Computed values

Formula & Space group & Method & Remark & E_rel (reference: P-6m2 ordering, 12% unlike pairs) [meV per atom] \\
\hline
ordered W0.5Mo0.5N & P3m1, no. 156 & vdW-DF-cx & doubtful: it includes the strain energy of another functional's geometry & -1.484 \\
TiMoN2 & P3m1, no. 156 & PBEsol & doubtful: it includes the strain energy of another functional's geometry & 0.667 \\